DFT results

Al3B5C in Amm2 (in the unit cell of Mg3B5C) was studied in revPBE, where its density of states within about 0.2 eV of the Fermi level equals 0.178 states/eV per atom.